Al3Sc [Pm-3m] (L12 structure, in shear on (001) along [100], other stresses relaxed) was studied in DFT-r2SCAN (remark: past the first instability in r2SCAN), where its true shear stress (at 24.5% shear strain) equals 10.9 GPa, its true shear stress (at 28% shear strain) equals 11.5 GPa and its true shear stress (at 29.8% shear strain) equals 11.5 GPa.
BaF2 [Fm-3m, no. 225] (fluorite structure, (001)[110] shear, other stress components relaxed) was studied in RPBE, where its true shear stress (at 1.4% shear strain) equals 0.27 GPa, its true shear stress (at 3.5% shear strain) equals 0.68 GPa, its true shear stress (at 7% shear strain) equals 1.33 GPa, its true shear stress (at 10.5% shear strain) equals 1.93 GPa, its true shear stress (at 14% shear strain) equals 2.44 GPa and its true shear stress (at 17.5% shear strain) equals 2.83 GPa.
RuO2 [P42/mnm, no. 136] (rutile type, shear system (001)[010], other stress components held at zero) was studied in DFT-r2SCAN, where its true shear stress (at 35.9% shear strain) equals 34.5 GPa, its true shear stress (at 36.8% shear strain) equals 31.9 GPa and its true shear stress (at 38.5% shear strain) equals -7.92 GPa.
Within DFT-r2SCAN, an ordered substitutional alloy with P occupying 1/16 of the Ge sites in Ge [Fd-3m, no. 227] (neutral Ge15P supercell, space group F-43m, (111)[11-2] shear, all other stress components relaxed) is found to have a true shear stress (at 42% shear strain) of 5.53 GPa and a true shear stress (at 45.5% shear strain) of 5.20 GPa.